Simulation summary

## (001)-oriented ferroelectric Hf0.5Zr0.5O2 film (Pca2_1) sandwiched between short-circuited ZrN(001) electrodes, cation-ordered monodomain film of 8 cation layers, rocksalt ZrN electrodes strained to the film lattice, sharp interfaces, P relative to cubic fluorite
r2SCAN+rVV10 results
remark: not checked against measurements
out-of-plane electric field Ez inside the film (negative if antiparallel to P): 0.0 MV/cm

## short-circuited capacitor of tetragonal P4mm PbZr0.5Ti0.5O3(001) with TiN(001) electrodes, 17 cation planes thick, ending in (Zr,Ti)O2, ordered alloy, rock-salt TiN strained to fit the film, abrupt single-domain model
r2SCAN+rVV10 results
remark: not checked against measurements; the electrode is strained by up to 5.5%; carriers spilled into the film in r2SCAN+rVV10, so barriers and fields reflect a pinned band edge, not the interface
out-of-plane electric field Ez inside the film (negative if antiparallel to P): -1.7 MV/cm

## polar Pca2_1 Hf0.5Zr0.5O2(001) slab between the (110) faces of two molybdenum electrodes shorted together, 8 cation planes thick, ordered alloy, bcc Mo strained to fit the film, abrupt single-domain model, polarization counted from cubic fluorite, with 1/2 O removed and 1/2 F added for each outermost cation at its top interface, polarized away from the top interface
TASK on r2SCAN+rVV10 geometries results
remark: not checked against measurements
out-of-plane electric field Ez inside the film (negative if antiparallel to P): 0.2 MV/cm

## a shorted capacitor of wurtzite ZnO (0001) between C-ended TaC(111) electrodes, 8 cation planes thick, rock-salt TaC strained to fit the film, abrupt single-domain model
RPBE on r2SCAN+rVV10 geometries results
remark: not checked against measurements; carriers spilled into the film in r2SCAN+rVV10, so barriers and fields reflect a pinned band edge, not the interface
out-of-plane electric field Ez inside the film (negative if antiparallel to P): 9.0 MV/cm

## wurtzite Al0.86B0.14N(0001) capacitor with N-terminated WN(0001) electrodes under short-circuit boundary conditions, 8 cation layers thick, ordered alloy with zigzag minority-cation chains, NiAs-type WN strained to match the film, abrupt interfaces, single domain
r2SCAN+rVV10 results
remark: not checked against measurements; the electrode is strained by up to 5.5%; an electrode reconstructed
out-of-plane electric field Ez inside the film (negative if antiparallel to P): 3.0 MV/cm

## short-circuited bottom SrRuO3(001) (SrO-terminated) / tetragonal P4mm BaTiO3(001) / top Au(001) capacitor, 17-cation-plane film with TiO2 terminations, cubic-perovskite SrRuO3 and fcc Au matched to the film in-plane lattice, sharp interfaces, single domain, P pointing toward the bottom interface after spontaneously switching from the opposite state
LDA on r2SCAN+rVV10 geometries results
remark: not checked against measurements; sensitive to the k-mesh; a band edge is near the Fermi level in r2SCAN+rVV10, so carriers may spill into the film
out-of-plane electric field Ez inside the film (negative if antiparallel to P): -0.2 MV/cm

## zero-bias junction of FE Hf0.5Zr0.5O2(001) (Pca2_1) with Ti-terminated TiN(111) on both sides, 8 cation planes thick, ordered alloy, rock-salt TiN strained to fit the film, abrupt single-domain model, polarization counted from cubic fluorite, with Nb in place of all the outermost cations and 1/2 O added for each outermost cation at its top interface, polarized away from the top interface
RPBE on r2SCAN+rVV10 geometries results
remark: not checked against measurements; the film became distorted at an interface
out-of-plane electric field Ez inside the film (negative if antiparallel to P): -6.9 MV/cm

## a shorted capacitor of polar (Pca21) Hf0.5Zr0.5O2 (111) between Ru(0001) electrodes, 6 cation planes thick, ordered alloy, hcp Ru strained to fit the film, abrupt single-domain model, polarization counted from cubic fluorite, with Mo in place of all the outermost cations and 1 O added for each outermost cation at its top interface, polarized away from the top interface
TASK on r2SCAN+rVV10 geometries results
remark: not checked against measurements
out-of-plane electric field Ez inside the film (negative if antiparallel to P): -3.3 MV/cm